DFT results

compound, space group, system, theory, conduction band minimum below the vacuum level [eV]
Ag2InGaTe4, "I-42m, No. 121", "(100)-oriented surface, 9.4 Å film", HSE06, 3.94
Ga3NPAs, "Imm2, No. 44", "(010)-oriented surface, 5.5 Å film", mBEEF, 4.77
La2SnSe5, "Pbam, No. 55", "(100)-oriented surface, 8.1 Å film", r2SCAN+SOC, 5.32
In4GaP4As, "I-4m2, No. 119", "(100)-oriented surface, 8.2 Å film", vdW-DF2, 4.42
beta-SrHN, -, "(010)-oriented surface, 7.8 Å film", vdW-DF-cx, 2.07
FrSeO2F, P21/m, "(010) surface, 9.9 Å film", r²SCAN, 2.95
ordered In0.8Ga0.2P, "I-4m2, No. 119", "(100)-oriented surface, 4.1 Å film", HSEsol, 3.66
Ag2SiTe3, "Cmc21, No. 36", "(010)-oriented surface, 3.8 Å film", mTASK, 3.34
TlHBr2, "I4/mcm, No. 140", "(100)-oriented surface, 3.7 Å film", TASK, 2.02
1T-HfS2, -, "free-standing 2D crystal, 3 layers", rev-vdW-DF2, 5.39
BaI4, "P-1, No. 2", "(100)-oriented surface, 23.0 Å film", optB88-vdW, 4.35
RbTlO, "C2/m, No. 12", "(110)-oriented surface, 10.6 Å film", WC, 1.17